DFT results

chalcopyrite cadmium germanium arsenide, scandium substitutional on cadmium (Sc_{Cd}), on 1 of 10 sublattice sites
functional: r²SCAN+D3(BJ)-ATM
ΔE_sub: -0.68 eV

AlIn5PSb5 [P1], cadmium substitutional on indium (Cd_{In}) (site 2 of 5), on 1 of 20 sublattice sites
functional: AM05
remark: doubtful: it includes the strain energy of another functional's geometry
ΔE_sub: 0.33 eV

CsCl-type ruthenium monosilicide, indium substitutional on silicon (In_{Si}), on 1 of 16 sublattice sites
functional: SevenNet-l3i5 (machine-learned potential)
ΔE_sub: 2.24 eV

Hg2Zn4SeTe5 [Cm], Al substituting for Hg (next to 2 Se and 2 Te), 1 in 6
functional: DFT (LDA)
remark: doubtful
ΔE_sub: -0.25 eV

Hf2PSe2 [R-3m], zirconium substitutional on hafnium (Zr_{Hf}), on 1 of 14 sublattice sites
functional: DFT (r2SCAN)
remark: doubtful: it includes the strain energy of another functional's geometry
ΔE_sub: -0.21 eV

BaLaNiBiO6 [Cm], Mo substituting for Bi, 1 in 4
functional: r²SCAN+rVV10
remark: doubtful: the cells may be in different spin or electronic states, so their differences needn't come from the stated change
ΔE_sub: -6.12 eV

Mo4S6Se4Ta [Cm], iodine substitutional on selenium (I_{Se}) (site 2 of 4), on 1 of 8 sublattice sites
functional: DFT (r2SCAN)
remark: doubtful: it includes the strain energy of another functional's geometry
ΔE_sub: 0.75 eV

AcCFN2 [P21/m], boron substitutional on carbon (B_{C}), on 1 of 6 sublattice sites
functional: hybrid DFT (HSE06)
ΔE_sub: 1.26 eV

WC-type NbN [P-6m2], Re substituting for Nb, 1 in 18
functional: DFT-PBEsol
ΔE_sub: 2.94 eV

lithium hafnium chloride, selenium substitutional on chlorine (Se_{Cl}) in a sheet, on 1 of 24 sublattice sites
functional: DFT-PBEsol
ΔE_sub: 3.17 eV

As4Au3Ba2Cu [C222], cadmium substitutional on gold (Cd_{Au}) (5-fold site), on 1 of 9 sublattice sites
functional: OFR2
remark: doubtful: it includes the strain energy of another functional's geometry
ΔE_sub: 0.27 eV

AsGa2InP2 [P3m1], selenium substitutional on arsenic (Se_{As}) (site 2 of 2), on 1 of 6 sublattice sites
functional: hybrid DFT (HSE06)
remark: doubtful
ΔE_sub: 0.76 eV

Cd8SSe7 [P3m1], zinc substitutional on cadmium (Zn_{Cd}) (site 7 of 8), on 1 of 24 sublattice sites
functional: PET-OMat-S (machine-learned potential)
ΔE_sub: -0.15 eV

HfS3SnTe [P3m1], chlorine substitutional on sulfur (Cl_{S}) (site 1 of 3), on 1 of 12 sublattice sites
functional: optB88-vdW
remark: doubtful: it includes the strain energy of another functional's geometry
ΔE_sub: 0.18 eV

B20 AlPd, magnesium substitutional on palladium (Mg_{Pd}), on 1 of 16 sublattice sites
functional: N12
remark: doubtful
ΔE_sub: 1.46 eV

molybdenum mononitride [P3m1], rhenium substitutional on molybdenum (Re_{Mo}), on 1 of 18 sublattice sites
functional: rVV10
remark: doubtful: it includes the strain energy of another functional's geometry
ΔE_sub: 1.96 eV

GaSb3Sr3 [P21/c], silicon substitutional on gallium (Si_{Ga}) (site 1 of 2), on 1 of 8 sublattice sites
functional: BLYP
remark: doubtful: it includes the strain energy of another functional's geometry
ΔE_sub: 1.34 eV

GePt10Si4 [P-1], arsenic substitutional on silicon (As_{Si}) (site 2 of 2), on 1 of 8 sublattice sites
functional: r²SCAN+SOC
remark: doubtful: it includes the strain energy of another functional's geometry
ΔE_sub: 1.74 eV

kesterite-type copper zinc germanium sulfide, tantalum substitutional on germanium (Ta_{Ge}), on 1 of 4 sublattice sites
functional: DFT (r2SCAN)
ΔE_sub: -0.63 eV

copper chromite [I41/amd], nickel substitutional on copper (Ni_{Cu}), on 1 of 4 sublattice sites
functional: DFT (r2SCAN)
remark: doubtful: the cells may differ in a second way, such as a distortion that only some of them made, so their differences needn't come from the stated change
ΔE_sub: -0.04 eV

wurtzite copper hydride, platinum substitutional on copper (Pt_{Cu}), on 1 of 18 sublattice sites
functional: DFT-PBEsol
ΔE_sub: 0.00 eV

Zr2PdNiCu2In2 [P-4m2], Ag substituting for Ni, 1 in 4
functional: hybrid DFT (HSE06)
ΔE_sub: 0.65 eV

InGaAlSb3 [P3m1], Ge substituting for In (site 1 of 2), 1 in 6
functional: r²SCAN+SOC
remark: doubtful: it includes the strain energy of another functional's geometry
ΔE_sub: 1.08 eV

CaF6Sn [Fm-3m], gallium substitutional on tin (Ga_{Sn}), on 1 of 4 sublattice sites
functional: MACE-MPA-0 (machine-learned potential)
ΔE_sub: 2.29 eV

Pb5Se7Sn2 [C2/m], phosphorus substitutional on selenium (P_{Se}) (site 4 of 4), on 1 of 14 sublattice sites
functional: hybrid DFT (HSE06)
ΔE_sub: 1.77 eV

NbNiSi [P4/nmm], Ga substituting for Si, 1 in 8
functional: r²SCAN+rVV10
ΔE_sub: 1.16 eV

NiAs-type AlP [P63/mmc], Ge substituting for P, 1 in 24
functional: hybrid DFT (HSE06)
remark: doubtful: it includes the strain energy of another functional's geometry
ΔE_sub: 1.95 eV

TaNb2Ru5 [Pbam], W substituting for Ta, 1 in 4
functional: r²SCAN+SOC
remark: doubtful: it includes the strain energy of another functional's geometry
ΔE_sub: 1.03 eV

cesium octafluororhenate(VII) [P4/nmm], rubidium substitutional on cesium (Rb_{Cs}), on 1 of 4 sublattice sites
functional: DFT-PBEsol
ΔE_sub: 0.18 eV

AlCoMo3Nb3 [R3], iron substitutional on cobalt (Fe_{Co}), on 1 of 4 sublattice sites
functional: SOGGA
remark: doubtful: it includes the strain energy of another functional's geometry
ΔE_sub: 0.00 eV

AuGaPt6 [P4/mmm], mercury substitutional on gold (Hg_{Au}), on 1 of 4 sublattice sites
functional: DFT-PBEsol
ΔE_sub: -0.16 eV

dicalcium aluminate [Ima2], titanium substitutional on calcium (Ti_{Ca}), on 1 of 8 sublattice sites
functional: DFT (r2SCAN)
ΔE_sub: 2.64 eV